DFT results

ωB97M-V without VV10//ωB97X-D3(BJ) run on gaseous AlMe(iBu), name: isobutyl(methyl)aluminium (remark: not checked against measurements) finished: average static electronic dipole polarizability = 15.8 Å^3
ωB97M-V without VV10//ωB97X-D3(BJ) run on gaseous AsH(NHMe)2, name: bis(methylamino)arsine (remark: not checked against measurements) finished: average static electronic dipole polarizability = 11.3 Å^3
ωB97M-V without VV10//ωB97X-D3(BJ) run on gaseous SnCl3(OAc), name: (acetato)trichlorotin (remark: not checked against measurements) finished: average static electronic dipole polarizability = 16.0 Å^3
ωB97M-V without VV10//ωB97X-D3(BJ) run on gaseous AlMe2(NCO), name: (isocyanato)dimethylaluminium (remark: not checked against measurements) finished: average static electronic dipole polarizability = 10.7 Å^3
ωB97M-V without VV10//ωB97X-D3(BJ) run on gaseous GeI3, name: triiodogermyl radical (remark: not checked against measurements) finished: average static electronic dipole polarizability = 21.8 Å^3
ωB97M-V without VV10//ωB97X-D3(BJ) run on gaseous Nb(O)H3, name: trihydridooxoniobium (remark: not checked against measurements) finished: average static electronic dipole polarizability = 7.22 Å^3
ωB97M-V without VV10//ωB97X-D3(BJ) run on gaseous TiCl(OH), name: chloro(hydroxo)titanium (remark: not checked against measurements) finished: average static electronic dipole polarizability = 8.94 Å^3
ωB97M-V without VV10//ωB97X-D3(BJ) run on gaseous ZrH2Cl2, name: dichlorodihydridozirconium (remark: not checked against measurements) finished: average static electronic dipole polarizability = 10.9 Å^3